Computed values

DFT-r2SCAN gives the (001) surface of PtPd2Cu (Cmcm) (5.7 Å film) a ⟨dNN⟩ of 2.625 Å, an extent of the slab's atomic coordinates along the surface normal of 3.894 Å and a closest atom–atom distance of 2.544 Å.
PET-OMat-S (machine-learned potential) predicts that the (1 1 0) surface of L21 ThAu2In (7.5 Å thick layer) has a surface energy per unit area of 0.93 J m-2.
DFT (LDA) gives the (1 1 0) surface of tetragonal Ti3Cu2Ga (P4/mmm) (3.9 Å thick layer) (remark: doubtful: it includes the strain energy of another functional's geometry) a surface energy per unit area of 1.97 J m-2.
OFR2 gives orthorhombic Ba2SrRuO5 (Immm) a mean density of states in a window of roughly ±0.4 eV centred on EF of 0.359 states/eV per atom, a spin polarization near the Fermi level of -20.24 % and a highest spin magnetic moment among all atomic sites of 0.406 μ_B.